r²SCAN+rVV10 run on MgCd3Te4 (Amm2), (001) surface finished: surface energy γ = 0.46 J m⁻²
r²SCAN+rVV10 run on SbTe2 (P-3m1), (11-21) surface finished: surface energy γ = 0.27 J m⁻²
DFT (r2SCAN) run on Ba2ZnTeO6 (C2/m), (31-1) surface finished: surface energy γ = 1.02 J m⁻²
r²SCAN+rVV10 run on rhombohedral BaGa(0001) surface (No. 166) finished: surface energy γ = 0.36 J m⁻²
r²SCAN+rVV10 run on trigonal MgZnSeS(10-10) surface (No. 156) finished: surface energy γ = 0.62 J m⁻²
DFT (r2SCAN) run on LaIn3 (Pm-3m), (100) surface finished: surface energy γ = 0.81 J m⁻²
DFT (r2SCAN) run on monoclinic Th2CI3(4 0 -3) surface (No. 12) finished: surface energy γ = 0.05 J m⁻²
DFT (r2SCAN) run on tetragonal Ag4SbSe5(1 0 0) surface (No. 87) finished: surface energy γ = 0.38 J m⁻²
DFT (r2SCAN) run on tetragonal Fe6CoSi(1 0 2) surface (No. 123) finished: surface energy γ = 2.57 J m⁻²
DFT (r2SCAN) run on spinel ZnIn2O4 (Fd-3m), (310) surface (remark: may be polar) finished: surface energy γ = 1.34 J m⁻²
DFT (r2SCAN) run on cubic Y3In5O12(1 0 0) surface (No. 230) (remark: may be polar) finished: surface energy γ = 1.61 J m⁻²
DFT (r2SCAN) run on rhombohedral MoAl5(11-26) surface (No. 167) finished: surface energy γ = 1.55 J m⁻²
DFT (r2SCAN) run on tetragonal Ho2ZnSb4(1 1 1) surface (No. 115) finished: surface energy γ = 0.68 J m⁻²
r²SCAN+rVV10 run on orthorhombic MgCd2Se3(1 3 2) surface (No. 44) finished: surface energy γ = 0.53 J m⁻²
r²SCAN+rVV10 run on orthorhombic SrRhBi2(0 0 1) surface (No. 63) finished: surface energy γ = 0.65 J m⁻²
DFT (r2SCAN) run on BaSr2O3 (P-3m1), (10-13) surface finished: surface energy γ = 0.65 J m⁻²
DFT (r2SCAN) run on NbRhGe (Pnma), (210) surface finished: surface energy γ = 2.00 J m⁻²
DFT (r2SCAN) run on Nb3Au2 (I4/mmm), (001) surface finished: surface energy γ = 1.62 J m⁻²
r²SCAN+U run on Sr4SnN4 (P-1), (110) surface (remark: perhaps lowered by a distortion) finished: surface energy γ = 0.82 J m⁻²
DFT (r2SCAN) run on orthorhombic YNi5B2(1 0 0) surface (No. 71), spin-restricted finished: surface energy γ = 2.25 J m⁻²
r²SCAN+rVV10 run on gamma-barium pentafluoroaluminate(1 2 0) surface (No. 4) finished: surface energy γ = 0.62 J m⁻²
DFT (r2SCAN) run on rhombohedral Nb3Mo13(01-12) surface (No. 166) finished: surface energy γ = 2.93 J m⁻²
DFT (r2SCAN) run on Lu3CO2 (C2/c), (100) surface finished: surface energy γ = 1.49 J m⁻²
DFT (r2SCAN) run on monoclinic Sc3Zr2N4(3 1 -2) surface (No. 12) finished: surface energy γ = 1.41 J m⁻²
r²SCAN+rVV10 run on orthorhombic Bi2TeSe2(1 0 0) surface (No. 62) finished: surface energy γ = 0.24 J m⁻²
DFT (r2SCAN) run on monoclinic Fe6Ga5(1 0 -1) surface (No. 12) finished: surface energy γ = 1.65 J m⁻²
DFT (r2SCAN) run on tetragonal Mg2CdZnO4(1 0 3) surface (No. 121) finished: surface energy γ = 1.51 J m⁻²
DFT (r2SCAN) run on rhombohedral Hf6C(0001) surface (No. 148) finished: surface energy γ = 2.04 J m⁻²
DFT (r2SCAN) run on orthorhombic RaVS3(0 2 1) surface (No. 36) (remark: may be polar) finished: surface energy γ = 0.42 J m⁻²
DFT (r2SCAN) run on tetragonal tristrontium silicate(1 0 1) surface (No. 130) finished: surface energy γ = 1.04 J m⁻²
DFT (r2SCAN) run on tetragonal LaPt2Si2(1 1 2) surface (No. 129) finished: surface energy γ = 1.26 J m⁻²
DFT (r2SCAN) run on NbMoB (Cmcm), (150) surface finished: surface energy γ = 3.16 J m⁻²